First-principles data

Formula & Case & Functional & Remark & Initial-state Mg 2p core-level binding-energy shift relative to the perfect crystal, averaged over 9 atoms 3.0 Å from the defect center [eV] & Initial-state Mg 2p core-level binding-energy shift relative to the perfect crystal, averaged over 6 atoms 4.2 Å from the defect center [eV] \\
\hline
rock-salt MgO & Cd$_{\mathrm{Mg}}$, charge state 0 & r²SCAN & such values missed their lab check, which had only other elements; the frozen core may make Mg's shifts 10 to 20% too large & 0.09 & -0.14 \\